Simulation summary

Calculations on benzotriazole adsorbed on amorphous HfO2 with 6.7 OH per nm² (molecular adsorption, coverage 0.84 nm⁻²) with ωB97M-V//r2SCAN+rVV10 (remark: not checked against measurements; one small patch, and a learned potential made the glass) yield an adsorption energy (negative if bound) of -1.64 eV. With ωB97M-V/C-PCM//B3LYP-D4, we obtain for the aqueous cleavage of the Si-N bond of Si(NHSiH3)2F-NHSiH3 (a cluster model of silicon nitride) by HO2⁻ (keeping its O-O bond) (microsolvated by 3 extra waters, 1 mol/L etchant, associative route) (remark: this method missed its lab check; in ωB97M-V/SMD it lies below a neighboring minimum, so is no barrier from that side) a ΔG‡(TS2, H transfer) measured from the separated reactants at 25 °C of 17.3 kJ/mol.